Q: What does r²SCAN give for an In atom (neighbours O at 2.06, 2.08 and 2.14 Å; H at 1.71 Å; nearest metal Zn at 3.16 Å; 1.71 Å from the defect) at interstitial H (charge -1; as H on metal; nearest metals In at 1.7 Å, Zn at 2.8 Å, Ga at 3.6 Å and Ga at 3.8 Å) in amorphous InGaZnO4 of low density (4.75 g/cm³) (remark: such values missed their lab check, which had only other elements; a learned potential made the glass; usually not the lowest form at this charge)?
A: The C_Q(¹¹⁵In) is -436 MHz and the electric-field-gradient (EFG) asymmetry η is 0.39.